DFT results

Q: What does MACE-MPA-0 (machine-learned potential) give for monoclinic Zn2PbSn (Pm) (-1% (001) biaxial strain) (remark: doubtful)?
A: The strain-induced change in total energy is 0.592 meV per atom and the avg. in-plane stress (+ = tension) is -0.431 GPa.